{"compound": "tetragonal Ni₄YAs₂", "space_group": "P4₂/mnm", "method": "PBE", "density [g/cm³]": 7.90, "cohesive energy [eV/atom]": 4.79, "states at Fermi level [per eV per atom]": 0.77}